Computed values

compound; space group; case; method; remark; ΔE_sub [eV]
Sr2Au; I4/mcm; Cu substituting for Au, 1 in 8; BEEF-vdW; doubtful: it includes the strain energy of another functional's geometry; 1.51